Relaxed structures from a DFT study of F on O's site next to Zr on Y's site in Y2O3 (Ia-3)

They can include metastable forms and reference structures, such as a clean host or a free molecule. Learned potentials proposed many of the starting structures, and made any amorphous part.

A periodic cell (FO95Y63Zr, charge +1, net moment 1 μB), relaxed in HSE06:
160
Lattice="0 -10.5872 -10.5872 10.5872 0 10.5872 -10.5872 -10.5872 0" pbc="T T T"
O -1.608 -11.856 -9.426
O -4.135 -14.277 -9.314
O -6.564 -17.035 -8.985
Y -7.944 -18.53 -7.937
Y -4.954 -15.875 -7.939
Y -2.652 -13.233 -7.942
Y -0.348 -10.591 -7.938
O -6.571 -14.692 -6.892
O -4.046 -11.749 -6.884
O 1.265 -9.431 -6.899
O -6.455 -19.568 -6.565
O -4.133 -17.484 -6.564
O -1.168 -12.192 -6.561
O -8.987 -17.16 -6.451
O -3.692 -14.611 -6.442
O -1.615 -9.32 -6.445
Y -5.291 -13.243 -5.627
Y -0.002 -7.944 -5.637
Y -2.652 -16.23 -5.298
Y -7.942 -15.54 -5.295
Y -2.649 -10.939 -5.294
Y 2.646 -10.24 -5.293
Y -5.293 -18.533 -4.949
Y 0.005 -13.229 -4.948
O -3.689 -19.908 -4.132
O -6.892 -17.152 -4.136
O -1.597 -14.622 -4.138
O 1.608 -11.859 -4.133
O -3.754 -9.33 -4.136
O -1.125 -17.512 -4.019
O -6.442 -14.283 -4.02
O -4.118 -12.212 -4.008
O 1.157 -8.982 -4.023
O -1.165 -6.895 -4.025
O -4.01 -17.044 -3.688
O -9.307 -14.684 -3.694
O 1.272 -14.726 -3.687
O -1.271 -11.745 -3.687
O 4.024 -9.432 -3.687
Y -0.352 -15.875 -2.65
Y -0.339 -5.279 -2.659
Y -2.646 -18.54 -2.648
Y -5.631 -15.89 -2.648
Y -2.626 -13.259 -2.648
Y -7.912 -13.236 -2.646
Y 2.648 -13.231 -2.641
Y -4.854 -10.649 -2.583
Y 0.35 -10.586 -2.645
Y 5.64 -10.593 -2.646
Y -2.643 -7.935 -2.646
Y 2.648 -7.941 -2.649
O -1.251 -20.024 -1.612
O 1.267 -17.035 -1.613
O -4.018 -14.726 -1.605
O -6.537 -11.723 -1.618
O 4.027 -11.747 -1.589
O -1.269 -9.424 -1.607
O 1.271 -6.444 -1.61
O -1.154 -14.288 -1.272
O -9.419 -12.178 -1.292
O 1.162 -12.193 -1.274
O -4.121 -8.991 -1.262
O 6.459 -8.987 -1.265
O 4.137 -6.898 -1.267
O -1.154 -3.686 -1.276
O -1.6 -17.16 -1.159
O -6.891 -14.603 -1.16
O 3.695 -14.615 -1.153
O 6.903 -11.861 -1.159
O 1.61 -9.312 -1.154
O -1.608 -6.561 -1.168
O -3.662 -11.866 -1.148
Y -0.012 -18.531 -0.338
Y -5.289 -13.247 -0.339
Y 5.293 -13.229 -0.333
Y 0.002 -7.938 -0.343
Y 2.649 -16.214 0.02
Y -2.647 -15.547 0
Y -7.932 -10.923 -0.006
Y 2.646 -10.925 0.005
Y -2.62 -10.232 0.026
Y 7.938 -10.247 -0.001
Y 2.644 -5.633 -0.01
Y -2.646 -4.945 -0.003
Y -0.003 -13.237 0.339
Y -5.293 -7.94 0.347
Y 5.296 -7.942 0.344
Y -0.001 -2.638 0.336
O 1.601 -4.014 1.149
O 1.6 -14.604 1.171
O -1.606 -11.866 1.168
O -6.903 -9.312 1.151
O 3.693 -9.305 1.2
O -3.689 -6.562 1.159
O 6.897 -6.572 1.161
O 1.158 -17.486 1.262
O -4.15 -14.291 1.261
O -6.456 -12.186 1.256
O 4.134 -12.178 1.312
O -1.147 -8.99 1.28
O 9.424 -8.984 1.27
O 1.166 -6.888 1.272
O -1.279 -14.73 1.598
O 1.261 -11.74 1.568
O -4.024 -9.424 1.607
O 6.552 -9.437 1.621
O 4.026 -6.446 1.603
O -1.272 -4.125 1.601
O 1.27 -1.145 1.587
Y 0.333 -15.89 2.646
Y -2.667 -13.246 2.641
Y -5.645 -10.586 2.647
Y -2.644 -7.946 2.644
Y 2.655 -7.891 2.644
Y 7.943 -7.948 2.643
Y 0.344 -5.273 2.639
Y 5.634 -5.288 2.64
Y 2.645 -2.637 2.639
Y 2.59 -13.209 2.676
Y -0.345 -10.648 2.679
Y 4.937 -10.582 2.665
O 1.264 -9.373 3.637
O -4.043 -11.75 3.685
O -1.268 -6.451 3.689
O 9.3 -6.458 3.689
O 4.017 -4.133 3.681
O 1.145 -14.315 4.024
O -1.232 -12.235 4.022
O 6.409 -6.934 4.016
O 1.16 -3.677 4.021
O -1.588 -9.324 4.143
O 1.599 -6.542 4.133
O 6.88 -4.04 4.13
O 3.682 -1.27 4.13
O 3.649 -11.809 4.207
O 3.973 -9.084 4.162
Y -0.012 -7.911 4.926
Y 5.288 -2.646 4.945
Zr 2.373 -10.39 5.045
Y -2.655 -10.942 5.291
Y 7.949 -5.627 5.295
Y 2.644 -4.933 5.287
Y 0.03 -13.194 5.599
Y 5.303 -7.918 5.608
O 1.712 -11.795 6.446
O 1.296 -9.077 6.425
O 3.687 -6.594 6.441
O 8.994 -4.014 6.432
O 4.136 -3.7 6.565
O 6.458 -1.608 6.563
O -1.233 -11.738 6.886
O 6.553 -6.462 6.88
F 4.072 -9.403 7.06
Y 0.373 -10.585 7.93
Y 4.953 -5.286 7.942
Y 7.954 -2.645 7.932
Y 2.588 -7.861 7.95
O 6.565 -4.133 8.977
O 4.114 -6.913 9.3
O 1.612 -9.296 9.382

A periodic cell (FO95Y63Zr), relaxed in HSE06:
160
Lattice="0 -10.5872 -10.5872 10.5872 0 10.5872 -10.5872 -10.5872 0" pbc="T T T"
O -1.608 -11.855 -9.424
O -4.136 -14.275 -9.309
O -6.566 -17.034 -8.979
Y -7.945 -18.53 -7.938
Y -4.96 -15.871 -7.932
Y -2.653 -13.233 -7.94
Y -0.349 -10.591 -7.938
O -6.576 -14.685 -6.882
O -4.037 -11.747 -6.885
O 1.265 -9.435 -6.901
O -6.455 -19.568 -6.564
O -4.134 -17.483 -6.561
O -1.165 -12.192 -6.561
O -8.984 -17.175 -6.45
O -3.689 -14.611 -6.442
O -1.614 -9.324 -6.446
Y -5.296 -13.239 -5.624
Y -0.004 -7.945 -5.638
Y -2.648 -16.234 -5.302
Y -7.945 -15.544 -5.296
Y -2.65 -10.94 -5.293
Y 2.645 -10.239 -5.294
Y -5.291 -18.534 -4.948
Y 0.005 -13.227 -4.948
O -3.694 -19.91 -4.128
O -6.889 -17.156 -4.137
O -1.598 -14.621 -4.142
O 1.609 -11.858 -4.139
O -3.74 -9.332 -4.136
O -1.126 -17.507 -4.018
O -6.437 -14.288 -4.014
O -4.112 -12.212 -4.004
O 1.158 -8.982 -4.026
O -1.161 -6.897 -4.026
O -4.008 -17.046 -3.687
O -9.301 -14.681 -3.694
O 1.27 -14.724 -3.687
O -1.269 -11.745 -3.689
O 4.023 -9.435 -3.687
Y -2.642 -18.543 -2.653
Y -0.355 -15.875 -2.652
Y -0.338 -5.266 -2.669
Y -5.629 -15.891 -2.649
Y -2.625 -13.258 -2.648
Y -7.912 -13.242 -2.637
Y 2.648 -13.229 -2.641
Y -4.841 -10.646 -2.571
Y 0.35 -10.584 -2.646
Y 5.641 -10.595 -2.644
Y -2.64 -7.933 -2.642
Y 2.645 -7.938 -2.649
O -1.253 -20.022 -1.607
O 1.261 -17.026 -1.606
O -4.017 -14.727 -1.61
O -6.526 -11.725 -1.607
O 4.027 -11.749 -1.593
O -1.263 -9.425 -1.606
O 1.275 -6.44 -1.616
O -1.158 -14.292 -1.277
O -9.415 -12.178 -1.278
O 1.155 -12.197 -1.294
O 6.461 -8.985 -1.267
O 4.138 -6.901 -1.273
O -1.153 -3.683 -1.271
O -1.604 -17.161 -1.161
O -6.881 -14.607 -1.153
O 3.69 -14.609 -1.151
O 6.899 -11.86 -1.153
O 1.611 -9.309 -1.161
O -4.102 -8.989 -1.247
O -1.605 -6.557 -1.167
O -3.649 -11.87 -1.139
Y -0.012 -18.529 -0.337
Y -5.287 -13.247 -0.34
Y 5.286 -13.225 -0.322
Y 0.003 -7.938 -0.334
Y 2.646 -16.204 0.028
Y -2.65 -15.55 -0.001
Y -7.93 -10.92 -0.009
Y 2.647 -10.922 0.003
Y 7.937 -10.246 -0.001
Y 2.645 -5.634 -0.01
Y -2.646 -4.946 -0.001
Y -2.595 -10.232 0.051
Y -0.007 -13.234 0.334
Y -5.288 -7.937 0.345
Y 5.295 -7.941 0.343
Y -0.001 -2.636 0.338
O -6.901 -9.309 1.149
O 1.603 -4.008 1.147
O 1.582 -14.603 1.175
O -1.603 -11.875 1.181
O 3.697 -9.299 1.183
O -3.692 -6.56 1.162
O 6.902 -6.576 1.163
O 1.161 -17.493 1.263
O -4.163 -14.304 1.255
O -6.456 -12.185 1.258
O 4.124 -12.17 1.317
O -1.145 -8.973 1.28
O 9.425 -8.983 1.272
O 1.171 -6.871 1.267
O 1.253 -11.74 1.511
O -1.291 -14.739 1.592
O -4.024 -9.425 1.613
O 6.557 -9.436 1.617
O 4.034 -6.434 1.589
O -1.272 -4.123 1.603
O 1.271 -1.141 1.59
Y 0.327 -15.894 2.642
Y -2.682 -13.244 2.632
Y -5.647 -10.583 2.646
Y -2.628 -7.959 2.644
Y 7.938 -7.948 2.649
Y 0.347 -5.276 2.638
Y 5.633 -5.293 2.642
Y 2.644 -2.635 2.637
Y 2.539 -13.163 2.717
Y 4.937 -10.57 2.671
Y 2.668 -7.891 2.659
Y -0.282 -10.699 2.767
O 1.26 -9.303 3.609
O -4.063 -11.749 3.685
O -1.266 -6.45 3.688
O 9.298 -6.464 3.691
O 4.014 -4.13 3.679
O 1.132 -14.365 4.027
O -1.303 -12.281 4.037
O 6.415 -6.93 4.021
O 1.158 -3.667 4.018
O 4.016 -9.051 4.116
O 1.602 -6.519 4.134
O 6.867 -4.043 4.13
O 3.675 -1.269 4.13
O 3.68 -11.802 4.222
O -1.594 -9.332 4.154
Y 0.002 -7.922 4.92
Y 5.286 -2.646 4.944
Zr 2.302 -10.484 5.02
Y -2.656 -10.95 5.292
Y 7.947 -5.622 5.3
Y 2.644 -4.927 5.287
Y 0.069 -13.139 5.556
Y 5.29 -7.929 5.605
O 1.279 -9.087 6.43
O 3.681 -6.581 6.439
O 8.977 -4.021 6.444
O 1.739 -11.799 6.5
O 4.136 -3.696 6.567
O 6.453 -1.61 6.566
O -1.235 -11.737 6.896
O 6.553 -6.462 6.887
F 4.151 -9.296 7.185
Y 0.374 -10.583 7.93
Y 2.578 -7.857 7.941
Y 4.952 -5.287 7.945
Y 7.961 -2.65 7.925
O 6.562 -4.133 8.986
O 4.109 -6.9 9.308
O 1.609 -9.291 9.389

A periodic cell (FO95Y63Zr, charge -1, net moment 1 μB), relaxed in HSE06:
160
Lattice="0 -10.5872 -10.5872 10.5872 0 10.5872 -10.5872 -10.5872 0" pbc="T T T"
O -4.025 -14.232 -9.374
O -1.572 -11.841 -9.444
O -6.551 -17.138 -8.92
Y -4.985 -15.801 -8.043
Y -2.637 -13.211 -7.981
Y -7.94 -18.546 -7.921
Y -0.341 -10.583 -7.939
O 1.259 -9.439 -6.879
O -4.106 -11.855 -6.826
O -6.418 -14.603 -6.717
O -4.167 -17.471 -6.553
O -3.621 -14.614 -6.588
O -1.169 -12.172 -6.574
O -6.46 -19.598 -6.549
O -8.983 -17.145 -6.438
O -1.621 -9.321 -6.445
Y 0.001 -7.944 -5.633
Zr -5.019 -13.586 -5.391
Y -7.93 -15.508 -5.295
Y -2.672 -10.942 -5.308
Y 2.645 -10.244 -5.281
Y -2.784 -16.163 -5.198
Y -0.007 -13.237 -4.961
Y -5.288 -18.538 -4.939
O -3.685 -19.95 -4.126
O -6.894 -17.122 -4.141
O -1.515 -14.631 -4.147
O -6.493 -14.144 -4.052
O -4.221 -12.195 -4.073
O 1.578 -11.848 -4.147
O -3.701 -9.329 -4.132
O -1.181 -17.487 -4.005
O 1.154 -8.977 -4.018
O -1.164 -6.903 -4.026
O -9.311 -14.706 -3.701
O 1.287 -14.725 -3.703
O -1.322 -11.759 -3.707
O 4.02 -9.435 -3.674
O -4.036 -17.188 -3.601
Y -5.555 -15.814 -2.742
Y -2.72 -13.349 -2.723
Y 2.638 -13.228 -2.67
Y 0.318 -10.594 -2.658
Y -0.339 -5.293 -2.661
Y -2.63 -18.565 -2.636
Y -0.325 -15.891 -2.642
Y -7.951 -13.209 -2.637
Y -4.962 -10.59 -2.641
Y 5.64 -10.614 -2.63
Y -2.652 -7.944 -2.644
Y 2.666 -7.922 -2.645
O -1.251 -20.043 -1.575
O 1.289 -17.027 -1.579
O 4.011 -11.759 -1.597
O -6.572 -11.734 -1.593
O -1.279 -9.428 -1.607
O 1.274 -6.443 -1.613
O -4.031 -14.752 -1.514
O 3.647 -14.622 -1.265
O -1.185 -14.301 -1.285
O -9.435 -12.175 -1.275
O 1.142 -12.184 -1.288
O -4.14 -8.991 -1.271
O 4.145 -6.904 -1.271
O -1.142 -3.689 -1.287
O -6.896 -14.597 -1.194
O -3.704 -11.872 -1.192
O 6.903 -11.877 -1.154
O 1.597 -9.312 -1.164
O 6.457 -9.017 -1.248
O -1.595 -6.567 -1.176
O -1.59 -17.172 -1.139
Y 0.021 -18.512 -0.325
Y 5.234 -13.31 -0.313
Y -5.29 -13.241 -0.338
Y 0 -7.94 -0.349
Y -2.641 -15.553 0.012
Y -7.937 -10.93 0.009
Y 2.642 -10.92 -0.006
Y -2.654 -10.25 -0.006
Y 7.943 -10.258 -0.003
Y 2.671 -5.634 -0.028
Y -2.627 -4.939 -0.016
Y 2.731 -16.179 0.067
Y -0.033 -13.229 0.317
Y 5.289 -7.933 0.329
Y 0.015 -2.648 0.341
Y -5.29 -7.953 0.365
O 1.506 -14.629 1.118
O -3.694 -6.544 1.142
O 1.626 -4.02 1.144
O -1.618 -11.855 1.16
O -6.902 -9.34 1.169
O 3.696 -9.3 1.165
O 6.896 -6.58 1.169
O 1.174 -17.485 1.294
O -4.144 -14.275 1.294
O -6.448 -12.196 1.276
O 4.166 -12.111 1.274
O -1.161 -8.983 1.265
O 9.431 -8.972 1.284
O 1.169 -6.899 1.261
O -1.292 -14.723 1.62
O 1.284 -11.777 1.579
O 6.571 -9.457 1.634
O -4.024 -9.431 1.607
O 4.027 -6.449 1.605
O -1.236 -4.122 1.581
O 1.277 -1.157 1.608
Y 2.733 -13.381 2.482
Y 0.33 -15.888 2.645
Y -2.65 -13.237 2.647
Y -0.334 -10.589 2.636
Y 4.985 -10.582 2.639
Y 2.643 -7.933 2.64
Y 0.34 -5.293 2.643
Y 5.64 -5.298 2.649
Y 2.651 -2.652 2.644
Y -5.64 -10.592 2.655
Y -2.665 -7.901 2.67
Y 7.942 -7.942 2.65
O -4.022 -11.749 3.691
O 1.249 -9.397 3.694
O 9.31 -6.458 3.693
O -1.279 -6.437 3.678
O 4.026 -4.139 3.679
O 1.217 -14.288 3.986
O -1.147 -12.195 4.014
F 3.402 -11.743 3.977
O 4.13 -9.026 4.043
O 6.443 -6.91 4.028
O 1.161 -3.684 4.01
O -1.616 -9.317 4.129
O 1.604 -6.559 4.132
O 6.9 -4.032 4.141
O 3.686 -1.278 4.142
Y -0.053 -7.893 4.938
Y 5.295 -2.651 4.941
Y -2.644 -10.941 5.292
Y 2.575 -10.145 5.347
Y 7.938 -5.644 5.297
Y 2.644 -4.944 5.286
Y 0.019 -13.228 5.613
Y 5.29 -7.945 5.649
O 1.609 -11.824 6.433
O 3.686 -6.565 6.449
O 8.999 -4.023 6.431
O 4.137 -3.684 6.533
O 1.144 -8.946 6.575
O 6.457 -1.624 6.562
O -1.256 -11.752 6.891
O 4.004 -9.408 6.92
O 6.563 -6.464 6.891
Y 4.94 -5.287 7.924
Y 7.936 -2.648 7.944
Y 0.34 -10.578 7.952
Y 2.647 -7.903 7.982
O 6.561 -4.151 8.964
O 4.158 -6.888 9.336
O 1.614 -9.311 9.435

A periodic cell (FO95Y63Zr, charge +1, net moment 1 μB), relaxed in DD-r2SCAN (26.7% exact exchange):
160
Lattice="0 -10.5661 -10.5661 10.5661 0 10.5661 -10.5661 -10.5661 0" pbc="T T T"
O -1.605 -11.831 -9.404
O -4.126 -14.248 -9.294
O -6.55 -17.001 -8.966
Y -7.927 -18.491 -7.919
Y -4.944 -15.844 -7.921
Y -2.646 -13.206 -7.924
Y -0.345 -10.569 -7.919
O -6.556 -14.664 -6.877
O -4.036 -11.724 -6.868
O 1.263 -9.411 -6.883
O -6.441 -19.528 -6.55
O -4.124 -17.449 -6.548
O -1.165 -12.167 -6.545
O -8.968 -17.123 -6.436
O -3.684 -14.581 -6.427
O -1.612 -9.3 -6.43
Y -5.28 -13.216 -5.611
Y -0.001 -7.927 -5.622
Y -2.645 -16.195 -5.284
Y -7.925 -15.51 -5.281
Y -2.643 -10.915 -5.281
Y 2.641 -10.221 -5.28
Y -5.281 -18.495 -4.938
Y 0.005 -13.201 -4.937
O -3.681 -19.868 -4.121
O -6.878 -17.117 -4.125
O -1.594 -14.592 -4.127
O 1.605 -11.834 -4.122
O -3.749 -9.311 -4.127
O -1.123 -17.475 -4.007
O -6.429 -14.254 -4.009
O -4.111 -12.186 -3.998
O 1.155 -8.962 -4.012
O -1.163 -6.881 -4.016
O -4.001 -17.009 -3.677
O -9.289 -14.656 -3.684
O 1.271 -14.696 -3.676
O -1.268 -11.72 -3.677
O 4.017 -9.412 -3.677
Y -0.337 -5.269 -2.651
Y -2.64 -18.501 -2.64
Y -5.617 -15.857 -2.64
Y -0.349 -15.842 -2.642
Y -7.898 -13.21 -2.637
Y -2.621 -13.23 -2.64
Y 2.644 -13.204 -2.633
Y -4.85 -10.625 -2.58
Y 0.348 -10.564 -2.637
Y 5.628 -10.57 -2.638
Y -2.639 -7.918 -2.64
Y 2.643 -7.924 -2.641
O -1.248 -19.983 -1.606
O 1.264 -17.002 -1.609
O -4.009 -14.695 -1.6
O -6.526 -11.697 -1.614
O 4.02 -11.723 -1.584
O -1.267 -9.404 -1.602
O 1.269 -6.43 -1.605
O -1.151 -14.257 -1.267
O -9.401 -12.154 -1.285
O 1.16 -12.168 -1.268
O -4.115 -8.972 -1.259
O 6.447 -8.968 -1.26
O 4.129 -6.884 -1.262
O -1.152 -3.678 -1.271
O -1.596 -17.124 -1.154
O -6.876 -14.573 -1.154
O 6.891 -11.837 -1.155
O -1.605 -6.548 -1.164
O 3.688 -14.586 -1.149
O -3.656 -11.841 -1.145
O 1.607 -9.292 -1.149
Y -0.011 -18.493 -0.333
Y -5.278 -13.218 -0.335
Y 5.284 -13.203 -0.329
Y 0.002 -7.921 -0.339
Y 2.644 -16.181 0.02
Y -2.64 -15.515 0.003
Y -7.917 -10.898 -0.004
Y 2.643 -10.9 0.008
Y -2.616 -10.213 0.027
Y 7.923 -10.227 0.002
Y 2.639 -5.619 -0.007
Y -2.64 -4.937 -0.001
Y -0.001 -13.209 0.34
Y -5.282 -7.924 0.346
Y 5.285 -7.925 0.344
Y -0.001 -2.632 0.337
O 1.599 -4.005 1.149
O 1.6 -14.575 1.17
O -1.602 -11.84 1.167
O -6.889 -9.292 1.151
O 3.686 -9.286 1.199
O 6.885 -6.557 1.16
O -3.681 -6.549 1.159
O 1.157 -17.451 1.262
O -4.139 -14.259 1.261
O -6.443 -12.161 1.256
O 4.127 -12.155 1.31
O -1.144 -8.971 1.28
O 9.406 -8.966 1.27
O 1.164 -6.873 1.272
O -1.274 -14.699 1.598
O 1.261 -11.716 1.572
O -4.015 -9.405 1.605
O 6.54 -9.417 1.621
O 4.019 -6.432 1.601
O -1.269 -4.116 1.601
O 1.267 -1.142 1.588
Y 0.333 -15.857 2.643
Y -2.66 -13.217 2.638
Y -5.631 -10.563 2.644
Y -2.638 -7.929 2.642
Y 2.65 -7.875 2.642
Y 7.928 -7.93 2.639
Y 0.342 -5.262 2.636
Y 5.622 -5.276 2.636
Y 2.64 -2.631 2.636
Y 2.591 -13.186 2.67
Y -0.341 -10.62 2.674
Y 4.931 -10.56 2.663
O 1.261 -9.348 3.632
O -4.033 -11.725 3.68
O -1.264 -6.437 3.683
O 9.283 -6.443 3.683
O 4.01 -4.123 3.676
O 1.145 -14.282 4.018
O -1.224 -12.207 4.017
O 6.398 -6.918 4.009
O 1.158 -3.668 4.016
O -1.585 -9.304 4.138
O 1.598 -6.526 4.127
O 6.868 -4.03 4.124
O 3.675 -1.266 4.124
O 3.644 -11.788 4.199
O 3.968 -9.065 4.152
Y -0.009 -7.894 4.92
Y 5.279 -2.64 4.939
Zr 2.369 -10.374 5.04
Y -2.649 -10.917 5.282
Y 7.932 -5.614 5.285
Y 2.64 -4.924 5.279
Y 0.029 -13.17 5.591
Y 5.289 -7.904 5.595
O 1.708 -11.773 6.441
O 1.291 -9.06 6.416
O 3.679 -6.58 6.429
O 8.977 -4.005 6.421
O 4.129 -3.692 6.554
O 6.446 -1.605 6.552
O -1.231 -11.714 6.875
O 6.539 -6.449 6.868
F 4.06 -9.384 7.036
Y 0.369 -10.564 7.919
Y 2.583 -7.849 7.932
Y 4.945 -5.277 7.928
Y 7.938 -2.639 7.918
O 6.553 -4.125 8.961
O 4.106 -6.902 9.281
O 1.61 -9.278 9.366

A periodic cell (FO95Y63Zr), relaxed in DD-r2SCAN (26.7% exact exchange):
160
Lattice="0 -10.5661 -10.5661 10.5661 0 10.5661 -10.5661 -10.5661 0" pbc="T T T"
O -1.603 -11.829 -9.402
O -4.126 -14.246 -9.289
O -6.551 -17 -8.96
Y -7.927 -18.491 -7.92
Y -4.949 -15.839 -7.914
Y -2.646 -13.206 -7.921
Y -0.345 -10.568 -7.919
O -6.561 -14.655 -6.868
O -4.026 -11.723 -6.869
O 1.264 -9.415 -6.885
O -6.441 -19.527 -6.548
O -4.124 -17.448 -6.546
O -1.162 -12.167 -6.545
O -8.964 -17.139 -6.434
O -3.68 -14.581 -6.427
O -1.609 -9.304 -6.43
Y -5.283 -13.211 -5.608
Y -0.002 -7.927 -5.623
Y -2.64 -16.199 -5.288
Y -7.928 -15.513 -5.283
Y -2.643 -10.915 -5.28
Y 2.642 -10.219 -5.28
Y -5.278 -18.496 -4.937
Y 0.006 -13.199 -4.937
O -3.685 -19.869 -4.117
O -6.874 -17.12 -4.126
O -1.593 -14.59 -4.131
O 1.608 -11.833 -4.128
O -3.732 -9.313 -4.126
O -1.123 -17.471 -4.007
O -6.424 -14.258 -4.004
O -4.103 -12.186 -3.994
O 1.157 -8.962 -4.016
O -1.158 -6.882 -4.015
O -3.998 -17.011 -3.677
O -9.281 -14.651 -3.683
O 1.269 -14.693 -3.677
O -1.265 -11.72 -3.678
O 4.017 -9.415 -3.676
Y -0.334 -5.256 -2.661
Y -2.634 -18.505 -2.645
Y -5.615 -15.858 -2.641
Y -0.351 -15.842 -2.643
Y -7.895 -13.215 -2.628
Y -2.619 -13.229 -2.639
Y 2.644 -13.202 -2.633
Y -4.835 -10.621 -2.567
Y 0.349 -10.561 -2.637
Y 5.63 -10.572 -2.636
Y -2.634 -7.916 -2.635
Y 2.641 -7.921 -2.642
O -1.249 -19.98 -1.601
O 1.259 -16.991 -1.6
O -4.007 -14.695 -1.605
O -6.513 -11.698 -1.603
O 4.021 -11.724 -1.587
O -1.26 -9.405 -1.6
O 1.273 -6.427 -1.611
O -1.155 -14.261 -1.271
O -9.395 -12.153 -1.271
O 1.155 -12.171 -1.288
O 6.449 -8.966 -1.261
O 4.131 -6.886 -1.267
O -1.15 -3.675 -1.266
O -1.599 -17.125 -1.155
O 1.609 -9.289 -1.156
O -4.095 -8.97 -1.245
O -1.6 -6.543 -1.162
O -6.865 -14.577 -1.148
O 3.685 -14.579 -1.147
O -3.642 -11.843 -1.135
O 6.888 -11.835 -1.149
Y -0.01 -18.491 -0.332
Y -5.274 -13.217 -0.335
Y 5.278 -13.199 -0.317
Y 0.005 -7.921 -0.328
Y 2.642 -16.17 0.029
Y -2.643 -15.519 0.001
Y -7.913 -10.895 -0.007
Y 2.644 -10.897 0.006
Y 7.923 -10.226 0.002
Y 2.641 -5.619 -0.007
Y -2.639 -4.937 0.001
Y -2.59 -10.213 0.052
Y -0.005 -13.206 0.335
Y -5.277 -7.92 0.345
Y 5.286 -7.925 0.343
Y 0 -2.63 0.339
O -6.886 -9.289 1.15
O 1.602 -3.999 1.148
O 1.583 -14.573 1.176
O -1.598 -11.85 1.181
O 3.691 -9.28 1.184
O 6.89 -6.561 1.163
O -3.682 -6.546 1.163
O 1.16 -17.457 1.263
O -4.152 -14.273 1.254
O -6.441 -12.159 1.257
O 4.117 -12.147 1.317
O -1.138 -8.958 1.283
O 9.408 -8.963 1.273
O 1.17 -6.856 1.267
O 1.253 -11.715 1.512
O -1.285 -14.708 1.593
O -4.015 -9.405 1.612
O 6.545 -9.416 1.616
O 4.028 -6.42 1.588
O -1.267 -4.113 1.603
O 1.27 -1.137 1.59
Y 0.327 -15.861 2.64
Y -2.674 -13.216 2.63
Y -5.632 -10.56 2.643
Y -2.622 -7.941 2.643
Y 7.924 -7.93 2.646
Y 0.346 -5.264 2.636
Y 5.622 -5.281 2.639
Y 2.641 -2.629 2.634
Y 2.54 -13.138 2.713
Y 4.931 -10.549 2.67
Y 2.664 -7.874 2.657
Y -0.278 -10.671 2.761
O 1.259 -9.277 3.604
O -4.054 -11.724 3.68
O -1.261 -6.435 3.682
O 9.282 -6.45 3.686
O 4.008 -4.12 3.674
O 1.132 -14.334 4.022
O -1.299 -12.254 4.031
O 6.405 -6.914 4.015
O 1.158 -3.657 4.013
O -1.589 -9.311 4.15
O 4.009 -9.033 4.111
O 1.601 -6.503 4.129
O 6.855 -4.034 4.125
O 3.669 -1.265 4.125
O 3.677 -11.78 4.215
Y 0.006 -7.904 4.914
Y 5.277 -2.639 4.939
Zr 2.3 -10.466 5.015
Y -2.65 -10.925 5.283
Y 7.932 -5.608 5.29
Y 2.64 -4.916 5.279
Y 0.068 -13.114 5.549
Y 5.277 -7.914 5.595
O 1.278 -9.067 6.421
O 3.674 -6.566 6.428
O 8.964 -4.01 6.432
O 1.738 -11.775 6.495
O 4.13 -3.687 6.556
O 6.441 -1.606 6.556
O -1.232 -11.712 6.885
O 6.54 -6.448 6.875
F 4.145 -9.27 7.168
Y 0.373 -10.562 7.918
Y 2.573 -7.843 7.924
Y 4.945 -5.277 7.931
Y 7.946 -2.643 7.912
O 6.55 -4.124 8.97
O 4.102 -6.888 9.29
O 1.608 -9.272 9.373
